Relaxed structures from a DFT study of O on As's site in GaAs (F-43m)

They can include metastable forms, forms that only their symmetry keeps from distorting, and reference structures, such as a clean host or a free molecule. Many lattices were held, and may come from another functional. Learned potentials proposed many of the starting structures, and made any amorphous part.

A supercell with the defect (31 As, 32 Ga and 1 O atoms, charge +1), relaxed in r2SCAN:
64
Lattice="0 0 -11.3358 11.3362 0 0 0 -11.3362 0" pbc="T T T"
Ga 5.7 -11.309 -11.309
Ga 2.867 -8.472 -11.303
Ga 8.564 -8.533 -11.331
Ga 5.64 -5.606 -11.332
As 1.419 -4.153 -10.003
As 10.02 -1.414 -10.005
As 1.467 -9.928 -9.924
As 7.118 -9.903 -9.902
As 9.944 -7.075 -9.924
As 4.269 -7.046 -9.901
As 7.094 -4.222 -9.923
As 4.243 -1.366 -9.926
Ga 2.861 -11.309 -8.47
Ga 0.007 -8.518 -8.521
Ga 5.681 -8.484 -8.489
Ga 8.496 -5.67 -8.52
Ga 2.837 -5.606 -8.529
Ga 5.652 -2.821 -8.517
Ga 11.33 -2.839 -8.516
Ga 8.56 0.001 -8.538
As 4.268 -9.903 -7.051
As 9.939 -9.924 -7.083
As 1.442 -7.103 -7.101
As 7.092 -7.075 -7.078
As 9.916 -4.256 -7.103
As 4.246 -4.222 -7.075
As 1.417 -1.415 -7.101
As 7.068 -1.389 -7.102
Ga 0.031 -11.333 -5.674
Ga 8.492 -8.518 -5.678
Ga 5.65 -5.67 -5.674
Ga 11.312 -5.713 -5.711
Ga 8.459 -2.855 -5.711
Ga 2.826 -2.8 -5.666
Ga 2.839 -8.532 -5.606
Ga 5.632 0.001 -5.61
As 9.912 -7.109 -4.258
As 1.439 -4.295 -4.284
As 7.067 -4.256 -4.254
As 9.878 -1.385 -4.292
As 1.427 -10.005 -4.155
As 7.087 -9.924 -4.231
As 4.246 -7.075 -4.226
As 4.165 -1.414 -4.149
Ga 11.064 -3.097 -3.105
Ga 8.46 -5.713 -2.858
Ga 8.496 -11.333 -2.803
Ga 5.65 -8.517 -2.827
Ga 11.328 -8.523 -2.842
Ga 2.828 -5.674 -2.795
Ga 5.654 -2.839 -2.84
Ga 2.72 -0.116 -2.55
As 10.015 -10.005 -1.407
As 4.246 -9.928 -1.367
As 1.42 -7.112 -1.414
As 7.069 -7.103 -1.392
As 9.885 -4.294 -1.394
As 4.167 -4.153 -1.415
As 7.069 -1.415 -1.417
O 1.705 -1.144 -1.129
Ga 2.724 -2.56 -0.11
Ga 0.284 -0.116 -0.114
Ga 0.039 -5.674 -0.006
Ga 8.503 -2.8 -0.006

A supercell with the defect (31 As, 32 Ga and 1 O atoms, charge +1), relaxed in PBEsol:
64
Lattice="0 0 -11.3358 11.3362 0 0 0 -11.3362 0" pbc="T T T"
Ga 5.703 -11.309 -11.309
Ga 2.87 -8.471 -11.3
Ga 8.565 -8.532 -11.331
Ga 5.641 -5.606 -11.334
As 1.422 -4.149 -10.004
As 10.025 -1.414 -10.005
As 1.467 -9.927 -9.923
As 7.119 -9.902 -9.902
As 9.944 -7.071 -9.925
As 4.271 -7.044 -9.899
As 7.094 -4.222 -9.924
As 4.244 -1.363 -9.925
Ga 2.861 -11.308 -8.466
Ga 0.002 -8.518 -8.522
Ga 5.681 -8.485 -8.489
Ga 8.496 -5.669 -8.519
Ga 2.836 -5.606 -8.529
Ga 5.651 -2.824 -8.518
Ga 11.331 -2.84 -8.512
Ga 8.56 -0.002 -8.541
As 4.268 -9.902 -7.051
As 9.936 -9.924 -7.084
As 1.441 -7.105 -7.104
As 7.091 -7.074 -7.079
As 9.915 -4.256 -7.102
As 4.245 -4.222 -7.074
As 1.417 -1.415 -7.1
As 7.064 -1.387 -7.106
Ga 0.035 -11.329 -5.674
Ga 8.492 -8.518 -5.678
Ga 5.651 -5.669 -5.674
Ga 11.312 -5.715 -5.711
Ga 8.458 -2.853 -5.713
Ga 2.828 -2.799 -5.663
Ga 2.839 -8.532 -5.605
Ga 5.629 -0.002 -5.61
As 9.912 -7.111 -4.258
As 1.442 -4.3 -4.288
As 7.068 -4.256 -4.255
As 9.87 -1.377 -4.3
As 1.433 -10.006 -4.153
As 7.086 -9.925 -4.234
As 4.245 -7.071 -4.227
As 4.165 -1.414 -4.144
Ga 11.053 -3.103 -3.117
Ga 8.459 -5.715 -2.858
Ga 8.496 -11.329 -2.799
Ga 5.648 -8.518 -2.832
Ga 11.329 -8.524 -2.841
Ga 2.829 -5.673 -2.79
Ga 5.658 -2.84 -2.839
Ga 2.719 -0.121 -2.542
As 10.017 -10.006 -1.401
As 4.247 -9.927 -1.367
As 1.422 -7.115 -1.413
As 7.066 -7.105 -1.393
As 9.882 -4.3 -1.392
As 4.166 -4.149 -1.412
As 7.069 -1.416 -1.416
O 1.7 -1.149 -1.133
Ga 2.723 -2.552 -0.111
Ga 0.292 -0.121 -0.115
Ga 0.044 -5.673 -0.006
Ga 8.506 -2.8 -0.005

A supercell with the defect (31 As, 32 Ga and 1 O atoms, charge +1), relaxed in RPBE:
64
Lattice="0 0 -11.3358 11.3362 0 0 0 -11.3362 0" pbc="T T T"
Ga 5.698 -11.31 -11.311
Ga 2.868 -8.476 -11.302
Ga 8.562 -8.529 -11.331
As 1.423 -4.157 -10
As 10.019 -1.412 -10
As 1.458 -9.937 -9.934
As 7.117 -9.903 -9.903
As 9.941 -7.07 -9.922
As 4.27 -7.047 -9.9
As 7.094 -4.224 -9.923
As 4.234 -1.371 -9.936
Ga 2.858 -11.31 -8.472
Ga 0.002 -8.52 -8.525
Ga 5.68 -8.486 -8.49
Ga 8.496 -5.667 -8.514
Ga 2.834 -5.608 -8.528
Ga 5.648 -2.824 -8.521
Ga 11.329 -2.842 -8.511
Ga 8.559 -0.001 -8.538
As 4.267 -9.903 -7.053
As 9.937 -9.922 -7.082
As 1.441 -7.105 -7.103
As 7.092 -7.075 -7.078
As 9.916 -4.255 -7.095
As 4.246 -4.224 -7.075
As 1.417 -1.416 -7.102
As 7.066 -1.387 -7.104
Ga 0.038 -11.325 -5.675
Ga 8.495 -8.513 -5.675
Ga 5.656 -5.667 -5.674
Ga 11.321 -5.704 -5.701
Ga 2.833 -2.797 -5.667
Ga 8.469 -2.843 -5.702
Ga 2.839 -8.529 -5.608
Ga 5.632 -0.001 -5.611
As 9.916 -7.102 -4.254
As 1.451 -4.286 -4.277
As 7.075 -4.254 -4.253
As 9.886 -1.369 -4.284
As 1.435 -10 -4.157
As 7.088 -9.922 -4.233
As 4.248 -7.07 -4.229
As 4.17 -1.412 -4.151
Ga 11.109 -3.05 -3.061
Ga 8.495 -11.325 -2.797
Ga 5.645 -8.52 -2.831
Ga 11.328 -8.522 -2.842
Ga 2.832 -5.676 -2.791
Ga 8.468 -5.704 -2.849
Ga 5.658 -2.842 -2.84
Ga 2.709 -0.13 -2.567
As 10.013 -10.001 -1.399
As 4.236 -9.937 -1.376
As 1.421 -7.116 -1.413
As 7.067 -7.104 -1.393
As 9.893 -4.286 -1.383
As 4.17 -4.157 -1.411
As 7.068 -1.416 -1.417
O 1.644 -1.206 -1.19
Ga 2.712 -2.577 -0.121
Ga 0.267 -0.13 -0.125
Ga 0.043 -5.675 -0.002
Ga 5.642 -5.608 0
Ga 8.503 -2.797 -0.001
